Simulation summary

Q: What does HSE06 give for Sc3BiTe2(110) surface (I4/mmm) (5.8 Å film)?
A: The workfunction is 3.66 eV.

Task: estimate the r2SCAN+D4+SOC result for Rb2K2BeAs2(11-20) surface (R-3m) (11.4 Å film) (remark: doubtful: it includes the strain energy of another functional's geometry).
Answer: specific surface energy 0.33 J/m^2

Q: What does r2SCAN give for Ba2TlPCl2(11-20) surface (P-6m2) (4.4 Å film)?
A: The electron affinity is 2.28 eV.

Task: estimate the TASK result for K2CdSnS4(001) surface (I-42m) (6.7 Å film).
Answer: calculated smallest valence-to-conduction band gap at the same k-point 1.801 eV

Q: What does HSEsol give for gadolinium pyrogermanate(110) surface (C2/m) (5.5 Å film)?
A: The largest local magnetic moment (spin contribution) is 6.901 μ_B.

Q: What does HSE06 give for Li2YO6I (R-3)?
A: The calculated smallest valence-to-conduction band gap at the same k-point is 5.263 eV.

Task: estimate the r2SCAN result for BaNi3(10-10) surface (P63/mmc) (10.6 Å film).
Answer: N(E) within ~0.2 eV of E_F 1.086 states/eV per atom

Task: estimate the r2SCAN result for Au_{Pt} in PtCu3 (Pm-3m) (1 in 8).
Answer: lattice parameter a 3.689 Å, average distance from the dopant site to its 12 nearest neighbors 2.628 Å and relative change in mean atomic volume 0.504 %

Task: estimate the PBEsol+D3(BJ) result for the (100) surface of KAgSe (P4/nmm) (13.3 Å film).
Answer: VBM depth below vacuum 3.42 eV

Q: What does r2SCAN give for C_{As} (site 2 of 4) in BaIn2As2 (P2/m) (1 in 16)?
A: The lattice parameter a is 10.26 Å, the b lattice parameter is 4.309 Å, the unit cell dimension c is 13.37 Å, the average distance from the dopant site to its 3 nearest neighbors is 2.324 Å and the relative change in mean atomic volume is -2.180 %.

Task: estimate the HISS result for V4Pd5(001) surface (I4/mmm) (7.4 Å film) (remark: doubtful: it includes the strain energy of another functional's geometry).
Answer: specific surface energy 1.37 J/m^2

Q: What does HSE06+D3(BJ) give for Bi4SeS2Te3 (Pm) (remark: doubtful: it includes the strain energy of another functional's geometry)?
A: The excess enthalpy over a mechanical mixture of R3m Bi4Se3Te3 and R3m Bi4S3Te3 is 1.399 meV/atom.

Q: What does r2SCAN give for Ti3Ta2Nb2Ru7 (Pm)?
A: The N(E) within ~0.4 eV of E_F is 0.511 states/eV per atom.

Q: What does SevenNet-0 (machine-learned potential) give for a neutral Ga-on-As antisite (site 2 of 2) in Ga3Al3P4As2 (Cm) (36-atom cell, from the pure elements)?
A: The E_form is 1.62 eV.

Q: What does HSE06 give for the (010) surface of CrAu8Ag2 (P-1) (9.8 Å film) (remark: not the ground state; doubtful: it includes the strain energy of another functional's geometry)?
A: The specific surface energy is 1.02 J/m^2.

Q: What does PBEsol give for SrAg2In5(010) surface (Immm) (12.2 Å film)?
A: The N(E) within ~0.2 eV of E_F is 0.399 states/eV per atom.

Task: estimate the r2SCAN result for CsAu2P (Cmcm).
Answer: atomic volume 31.6 Å3/atom

Q: What does MN15-L give for neutral O_{i} in Ag3AuS2 (C2/c) (24-atom cell)?
A: The calculated width of the largest electronic gap close to E_F is 1.344 eV and the calculated highest occupied to lowest unoccupied eigenvalue gap is 1.344 eV.

Q: What does PET-MAD-S 1.6 (machine-learned potential) give for Pt2CuGa (I4/mmm)?
A: The compression modulus is 188 GPa.

Task: estimate the r2SCAN+rVV10 result for Mn5Ga6 (Immm).
Answer: N(E) within ~0.4 eV of E_F 0.475 states/eV per atom, spin polarization around the Fermi energy -25.47 % and largest local magnetic moment (spin contribution) 3.441 μ_B

Q: What does MACE-MPA-0 (machine-learned potential) give for BaCu2P2 (P4/nmm)?
A: The modulus of rigidity (Hill average) is 33.41 GPa, the E_Hill is 86.50 GPa, the elastic constant C11 is 108.0 GPa, the elastic constant C12 is 57.72 GPa, the elastic constant C13 is 48.36 GPa and the elastic constant C33 is 107.2 GPa.

Task: estimate the HSE06 result for a neutral S-on-Se antisite (site 5 of 5) in a sheet of TiSn4S5Se5 (30-atom cell).
Answer: calculated width of the largest electronic gap close to E_F 1.160 eV and calculated highest occupied to lowest unoccupied eigenvalue gap 1.160 eV

Q: What does TASK give for PtGaAl4(110) surface (I41/amd) (6.3 Å film)?
A: The calculated band gap is 0.00 eV.

Task: estimate the vdW-DF-cx result for Mg3ZnAl3Ge2(10-10) surface (P-62m) (17.5 Å film) (remark: doubtful: it includes the strain energy of another functional's geometry).
Answer: specific surface energy 0.95 J/m^2